Computed values

## aminated monoclinic HfO2(001), with 3.8 bridging NH2 and 3.8 bridging OH per nm², surface Hf atom (bonded to 6 O; 1.7 Å below the adsorbate-free surface's top heavy atom) beside intact adsorbed O3, coverage 0.95 per nm²
HSE06 ΔSCF on r2SCAN+rVV10 geometries results
remark: its lab check passed, but had no case like this; the surface is metastable, as it has a lower form; at best metastable, as a reacted form is lower; a bond of the surface opens; less sure for a transition metal in a compound
Hf 4f7/2 core-level shift with respect to the substrate line: 0.07 eV